With LAK with a full core hole on r²SCAN geometries, we obtain for an O atom (of a hydroxyl; neighbours Zn at 2.05 Å (which has 5 O), Zn at 2.08 Å (5 O), In at 2.34 Å (5 O); H at 0.973 Å; 0.97 Å from the defect) at interstitial H (charge +1; as a hydroxyl; nearest metals Zn at 2.5 Å, Zn at 2.6 Å, In at 2.7 Å, Zn at 2.9 Å and Zn at 3.0 Å) in a-InGaZnO4 obtained at a quenching rate of 3 K ps⁻¹ (remark: such values missed their lab check; a learned potential made the glass) a chemical shift of the O K absorption edge onset vs. the same atom with the defect absent of 1.70 eV and a change in oxygen K-edge X-ray absorption centroid energy from that of the same atom without the defect of 0.63 eV.